We ran RPBE//rev-vdW-DF2 on the surface reaction TiHI3* → TiI3* + H* on the Al-terminated γ-TiAl(110) surface (remark: this method puts whole depositions too far uphill) and found that its ΔE of reaction with adsorbates at infinite separation is -0.04 eV.
We ran rev-vdW-DF2 on the elementary step CH3NC(CH3)NCH2* + * → CH3NC(CH3)NCH* + H* on Ir(111) (remark: not checked against measurements) and found that its ΔE of reaction with adsorbates at infinite separation is 0.12 eV.